DFT results

Pt3Tl7 [Im-3m] was studied in MACE-MPA-0 (machine-learned potential), where its K0 equals 50 GPa.

O3PbZn [R32] was studied in LDA, where its K0 equals 160 GPa.

Within r2SCAN, ordered Sc0.2In0.6Al0.2N [Imm2] is found to have a K0 of 153 GPa.

Within HSE06, LiZn2AlSe4 [I-4] (on the lattice of LiCd2AlSe4) is found to have a K0 of 31 GPa.

IrPTe [Pmn2_1] was studied in PBEsol, where its K0 equals 164 GPa.

ordered Zr0.5Ti0.5Co [P4/mmm] (P4/mmm configuration, 67% heteroatomic pairs) was studied in PET-OMat-S (machine-learned potential), where its K0 equals 131 GPa.

Within HSE06, MnPb4Rh2 [P4/mmm] (remark: not the ground state) is found to have a K0 of 85 GPa.

Within r2SCAN, Cd2Sb2Sr [P-3m1] is found to have a K0 of 43 GPa.

Within MACE-MPA-0 (machine-learned potential), CCrHfN [P2_1/c] is found to have a K0 of 225 GPa.

Au6La2Zn [P-3m1] was studied in HSE06, where its K0 equals 90 GPa.

Ba2Ag4InGe3 [P-4m2] was studied in PBEsol, where its K0 equals 64 GPa.

FHLa2Te2 [P-6m2] was studied in HSE06, where its K0 equals 68 GPa.

Within MACE-MPA-0 (machine-learned potential), Sr3Ga3Ge2TaO14 [P321] is found to have a K0 of 86 GPa.

Within SOGGA, BaSrPb2Te4 [P2/m] is found to have a K0 of 40 GPa.

ordered Hg0.25Zn0.75S0.75Te0.25 [R3m] was studied in Stillinger-Weber (force field), where its K0 equals 96 GPa.

Within r2SCAN, MoZn5 [P-62m] is found to have a K0 of 123 GPa.

Cs2MnF4 [I4/mmm] was studied in r2SCAN, where its K0 equals 38 GPa.

Within PET-OMAD-S (machine-learned potential), Cd2Pb2SbPAs2 [P1] is found to have a K0 of 42 GPa.

Within MACE-MPA-0 (machine-learned potential), MgCd2Zn2O5 [I-4m2] is found to have a K0 of 106 GPa.

Within PET-MAD-S 1.6 (machine-learned potential), AgTiZn6 [P4/mmm] is found to have a K0 of 94 GPa.

Within SG4, GaHgSbSe [R3m] is found to have a K0 of 51 GPa.

Cs2Rb2KCuAs2 [R-3m] was studied in MACE-MPA-0 (machine-learned potential), where its K0 equals 13 GPa.

Bi2Ca4O2Pb [Pmm2] was studied in AM05, where its K0 equals 54 GPa.

Within AM05, HgTe3Zn2 [Imm2] is found to have a K0 of 41 GPa.

BeCdMg3SeTe4 [Cm] was studied in MACE-MPA-0 (machine-learned potential), where its K0 equals 41 GPa.

Within PBEsol, Hf3Ti2W [P4/mmm] is found to have a K0 of 123 GPa.

Within PBEsol, Ag3TlGa2Se6 [I-4] is found to have a K0 of 56 GPa.

Within r2SCAN, Ni4Ti3 [I4/mmm] (lattice fixed to that of Ti3Pd4) is found to have a K0 of 16 GPa.

Ba2Bi2Sn [Immm] was studied in MACE-MPA-0 (machine-learned potential), where its K0 equals 32 GPa.

Ge4NbRu5 [P4/mmm] was studied in PBEsol, where its K0 equals 246 GPa.

Within MACE-MPA-0 (machine-learned potential), MnPd3Pt4 [I4/mmm] is found to have a K0 of 202 GPa.

CoFe14Pd [I4/mmm] was studied in MACE-MPA-0 (machine-learned potential), where its K0 equals 189 GPa.